Computed values

Crystal & System & Functional & Remark & Thermochemical threshold energy at 0 K [eV] \\
\hline
the gas-phase dissociative ionization e⁻ + Zr(SiH3)(OMe)3 → Zr(OMe)3⁺ + SiH3 + 2 e⁻ & - & B2GP-PLYP-D3(BJ)//ωB97X-D3(BJ) & not checked against measurements & 8.52 \\
the gas-phase dissociative ionization e⁻ + SiH2(iPr) → SiH2 + iPr⁺ + 2 e⁻ & - & r²SCAN-D4//ωB97X-D3(BJ) & not checked against measurements & 9.96 \\
gas-phase dissociative electron attachment e⁻ + Ti(SiH3)(OMe)3 → Ti(SiH3)(OMe)2⁻ + OCH3 & - & B2GP-PLYP-D3(BJ)//ωB97X-D3(BJ) & not checked against measurements & 3.82 \\
gas-phase dissociative ionization e⁻ + WF5(SMe) → WF5⁺ + SMe + 2 e⁻ & - & B2GP-PLYP-D3(BJ)//ωB97X-D3(BJ) & not checked against measurements & 11.48 \\
gas-phase dissociative electron attachment e⁻ + InH2Et → InHEt + H⁻ & - & CCSD(T)//ωB97X-D3(BJ) & not checked against measurements & 2.29 \\
gas-phase ion-pair formation e⁻ + c-C4F8O → C4F7O⁺ (SMILES F[C]1OC(F)(F)C(F)(F)C1(F)F) + F⁻ + e⁻ & parent molecule: octafluorotetrahydrofuran & ωB97M-V//ωB97X-D3(BJ) & not checked against measurements & 10.08 \\
the gas-phase ion-pair formation e⁻ + TeCl(SMe) → Te(SMe)⁺ + Cl⁻ + e⁻ & - & CCSD(T)//ωB97X-D3(BJ) & not checked against measurements; a ground state's spin is unsure & 7.25 \\
gas-phase electron-impact dissociative ionization e + HNO → NO⁺ + H + 2e & - & CCSD(T)//ωB97X-D3(BJ) & not checked against measurements & 11.21 \\
gas-phase dissociative electron attachment e⁻ + SiMe3(NHSiMe3) → SiMe3⁻ + NHSiMe3 & - & CCSD(T)//ωB97X-D3(BJ) & not checked against measurements & 4.10 \\
gas-phase reaction e + PtOF → PtF + O⁺ + 2e & - & r²SCAN-D4//ωB97X-D3(BJ) & not checked against measurements; a ground state's spin is unsure & 18.61 \\
gas-phase dissociative ionization e⁻ + PHEt → PH + C2H5⁺ + 2 e⁻ & - & r²SCAN-D4//ωB97X-D3(BJ) & not checked against measurements & 10.87 \\
gas-phase dissociative ionization e⁻ + CH2=CMeCOOMe → CH3C(CH2)CO + OCH3⁺ (rearranged) + 2 e⁻ & parent molecule: methyl methacrylate & r²SCAN-D4//ωB97X-D3(BJ) & - & 11.39 \\